Computed values

V$_{5}$Ge$_{4}$ (#62), double counting: fixed, bands: pbesol, kelvin: 600 / PBEsol+DMFT at 600 K with a fixed double counting, paramagnetic / band gap of the paramagnetic state from DMFT: 0.0 eV / mass renormalisation factor within DMFT: 1.46 / DMFT Sommerfeld coefficient per mole of formula units: 30.2 mJ/(mol K²) / largest dynamically screened local magnetic moment along a single axis in the paramagnetic phase (DMFT): 0.62 Bohr magnetons / max. local √⟨m_z²⟩ (DMFT): 2.03 Bohr magnetons
Fe$_{11}$MoY (#44) / r2SCAN+DMFT at 600 K with a fixed double counting, paramagnetic / band gap of the paramagnetic state from DMFT: 0.0 eV / max. local √⟨m_z²⟩ (DMFT): 2.35 Bohr magnetons / largest dynamically screened local magnetic moment along a single axis in the paramagnetic phase (DMFT): 1.66 Bohr magnetons
Ga$_{2}$Ti$_{6}$N (#164), double counting: fixed, bands: r2scan, kelvin: 600 / r2SCAN+DMFT at 600 K with a fixed double counting, paramagnetic / band gap of the paramagnetic state from DMFT: 0.0 eV / mass renormalisation factor within DMFT: 1.27 / DMFT Sommerfeld coefficient per mole of formula units: 25.0 mJ/(mol K²) / largest dynamically screened local magnetic moment along a single axis in the paramagnetic phase (DMFT): 0.20 Bohr magnetons / max. local √⟨m_z²⟩ (DMFT): 1.60 Bohr magnetons
NiYCa (#63) / r2SCAN+DMFT at 600 K with a fixed double counting, paramagnetic / band gap of the paramagnetic state from DMFT: 0.0 eV / mass renormalisation factor within DMFT: 1.04 / DMFT Sommerfeld coefficient per mole of formula units: 5.1 mJ/(mol K²) / max. local √⟨m_z²⟩ (DMFT): 0.96 Bohr magnetons / largest dynamically screened local magnetic moment along a single axis in the paramagnetic phase (DMFT): 0.02 Bohr magnetons